Calculated properties

| Formula | Symmetry | Functional | Remark | ΔHf [eV per atom] |
|---|---|---|---|---|
| LaCoPt2Al2 | Cccm | PBEsol | - | -0.9 |
| BaSr3Ag4Sb4 | C2/m | r2SCAN+SOC | doubtful: it includes the strain energy of another functional's geometry | -0.9 |
| Ag2PbSnS2Se2 | C2 | PBEsol | - | -0.3 |
| Mg4LaSi3 | #123 | PET-MAD-S 1.6 (machine-learned potential) | - | -0.4 |
| Ba4CdTe5 | #139 | r2SCAN | - | -1.7 |
| SnPbSi2O8 | Cmm2 | PBEsol | - | -1.9 |
| RbLiBr2 | #129 | BEEF-vdW | - | -1.8 |
| YLuPBiO8 | #119 | r2SCAN | - | -2.6 |